Computed values

We ran HSE06 on Hf₀.₅Zr₀.₅O₂, tetragonal, S.G. P42/nmc, 3.12% of cation sites occupied by Si (stress-free, Zr₁₆Hf₁₅SiO₆₄ SQS supercell, one configuration) (remark: not checked against measurements; the tetragonal cell is distorted, and is tetragonal only on average) and found that its smallest pseudocubic lattice constant is 5.064 angstrom, its intermediate edge length of the pseudocubic cell is 5.082 angstrom and its pseudocubic long-axis length is 5.219 angstrom.
We ran r²SCAN+rVV10 on monoclinic (P21/c) Hf0.5Zr0.5O2 with Gd on 12.5% of the cation sites, Ti on 6.25% of the cation sites and compensating vacancies on 3.12% of the O sites (stress-free, one quasi-random Hf13Zr13Gd4Ti2O62 cell) (remark: not checked against measurements) and found that its smallest pseudocubic lattice constant is 5.156 angstrom, its intermediate edge length of the pseudocubic cell is 5.237 angstrom and its pseudocubic long-axis length is 5.268 angstrom.
We ran r²SCAN+rVV10 on antipolar orthorhombic (Pbca) ZrO₂ co-doped with 6.25 cat.% Ga and 6.25 cat.% Nb (stress-free, Zr₂₈Ga₂Nb₂O₆₄ SQS supercell, one configuration) (remark: not checked against measurements) and found that its smallest pseudocubic lattice constant is 5.003 angstrom, its intermediate edge length of the pseudocubic cell is 5.062 angstrom and its pseudocubic long-axis length is 5.232 angstrom.
When Be-substituted Pbca ZrO₂ (antipolar orthorhombic), Be/(all cations) = 9.38%, compensating O vacancy site fraction = 4.69% (stress-free, Zr₂₉Be₃O₆₁ SQS supercell, one configuration) is calculated with r²SCAN+rVV10 (remark: not checked against measurements), the smallest pseudocubic lattice constant is 5.063 angstrom, the intermediate edge length of the pseudocubic cell is 5.086 angstrom and the pseudocubic long-axis length is 5.217 angstrom.